Calculated properties

## orthorhombic AgCuMnO3 in Pnna, no. 52
PBE+U results
formation energy from the elements: -1.07 eV atom⁻¹

## rhombohedral CuCrS2 in R-3m, no. 166
DFT-PBE results
remark: doubtful: it includes the strain energy of another functional's geometry
formation energy from the elements: -0.51 eV atom⁻¹

## tetragonal Ca2TiNbO6 in P4/mmm, no. 123
DFT-PBEsol results
formation energy from the elements: -3.02 eV atom⁻¹

## orthorhombic HfTi7Si8 in Pmmm, no. 47
PET-OMAD-S (machine-learned potential) results
formation energy from the elements: -0.60 eV atom⁻¹

## rhombohedral In3AlO6 in R-3, no. 148, R3 order with 12% unlike pairs
DFT (LDA) results
remark: doubtful: it includes the strain energy of another functional's geometry
formation energy from the elements: -2.13 eV atom⁻¹

## orthorhombic Mn5FeSn2 in Amm2, no. 38
DFT (LDA) results
remark: doubtful: it includes the strain energy of another functional's geometry
formation energy from the elements: 0.23 eV atom⁻¹

## monoclinic Fe3NiB4 in Pm, no. 6
DFT-PBE results
formation energy from the elements: -0.34 eV atom⁻¹

## tetragonal LaBiAl2O6 in P4/mmm, no. 123
DFT-PBE results
formation energy from the elements: -2.67 eV atom⁻¹

## Pb2TiRuO6 in P4/mmm
DFT-PBE results
formation energy from the elements: -1.61 eV atom⁻¹

## Hf2Zr2N3 in R3m
PET-OMAD-S (machine-learned potential) results
formation energy from the elements: -1.70 eV atom⁻¹

## CaAl2 in P6/mmm, started as P-3m1
DFT (LDA) results
remark: doubtful: it includes the strain energy of another functional's geometry
formation energy from the elements: -0.29 eV atom⁻¹
measured: CaAl2 (Fd-3m): formation enthalpy = -100 kJ/mol

## metacinnabar (HgS)
DFT-PBE results
formation energy from the elements: -0.19 eV atom⁻¹
measured: formation enthalpy = -53.6 kJ/mol, or -0.278 eV/atom (metacinnabar, 298.15 K)